Task: estimate the a mean-field microkinetic model on rev-vdW-DF2 (worse than guessing on published processes) result for thermal ALD of Rh on Rh(111) from Rh(C2H4)2Cp, then O3 (doses: 10 Pa for 2 s then 100 Pa for 10 s, with 5 s purges) (remark: this model missed its lab check; depends on steps whose barriers are unknown; the model has no sink for the precursor's carbon, so any that stays limits growth; self-limited growth, with solid RhO2 favoured).
Answer: net Rh gain per ALD cycle at a substrate temperature of 100 °C 0.48 atoms/nm²

Q: What does a mean-field microkinetic model on optB88-vdW//rev-vdW-DF2 (worse than guessing on published processes) give for thermal ALD of RhSi on Si-terminated MnP-type RhSi(011) (axes b < a < c) from [RhCl(CO)2]2, then SiCl4, then H2 (doses: 10 Pa for 2 s then 100 Pa for 10 s then 100 Pa for 10 s, with 5 s purges) (remark: this model missed its lab check; growth from the precursor alone may be false; the model has no sink for the precursor's carbon, so any that stays limits growth; saturation is unsure, as dense layers rebuild the surface; unlimited, CVD-like growth from an endless supply of gas, off the film's composition)?
A: The net Rh gain per ALD cycle at a substrate temperature of 400 °C is 17 atoms/nm² and the net Si gain per ALD cycle at a substrate temperature of 400 °C is 0.00 atoms/nm².